{"formula": "CuTl3P2Te2", "sg": "P-4m2", "xc": "SCAN+rVV10", "remark": "doubtful: it includes the strain energy of another functional's geometry", "formation energy from the elements [eV/atom]": 0.06}
{"formula": "SrCaAu2Zn", "sg": "Imm2", "case": "+1% uniaxial strain along [001]", "xc": "DFT-HSE06", "average DOS within approximately ±0.2 eV of the Fermi level [states/eV per atom]": 0.369, "strain energy [meV/atom]": 0.461, "uniaxial tensile stress (negative in compression) [GPa]": 0.643}
{"formula": "Sr2CuZnO4", "sg": "P4/mmm", "case": "biaxially strained by +2% in the (001) plane, cell otherwise fixed", "xc": "DFT-r2SCAN", "remark": "without LO-TO splitting", "highest-frequency Γ mode without LO–TO splitting [cm⁻¹]": 757}
{"formula": "ZrTiNiSi3", "sg": "Amm2", "xc": "DFT-HSE06", "V/N [Å³ per atom]": 15.0}
{"formula": "Cs2HgCl", "sg": "Cmcm", "xc": "r2SCAN+SOC", "formation energy from the elements [eV/atom]": -1.24}
{"formula": "Ta6O", "sg": "C2/m", "case": "at 10 GPa", "xc": "MACE-MPA-0 (machine-learned potential)", "V/N [Å³ per atom]": 16.1}
{"formula": "ScHfIr2", "sg": "Cmmm", "xc": "WC", "computed E_gap [eV]": 0.00}
{"formula": "NiPtB2", "sg": "I-4m2", "case": "at 4.5 GPa", "xc": "DFT-r2SCAN", "min. optical phonon freq. at Γ (imag. as negative) [cm⁻¹]": 151.1}